| compound | case | theory | remark | result |
|---|---|---|---|---|
| gas-phase reaction Zr(N(CH3)2)4 + cyclo[CH2SiH2CH2SiH2] → Zr(CH2SiH2CH2SiH2N(CH3)2)(N(CH3)2)3 | second reactant: a molecular model of a carbosilane ring of two Si; surface modeled: a low-k organosilicate | r2SCAN-D4//ωB97X-D3(BJ) | not checked against measurements; another of the model's groups binds in the highest saddle, which may lie too low | activation enthalpy at 298 K (from separated reactants, singlet path) 31.3 kJ/mol |
| gas-phase reaction HfCp2Cl2 + NH3 → HfCpCl2(NH2) + CpH | - | r2SCAN-D4//PBE0-D3(BJ) | not checked against measurements; the barrier from the reactants' complex may be much higher | activation enthalpy at 298 K (one step, from separated reactants) 106.6 kJ/mol |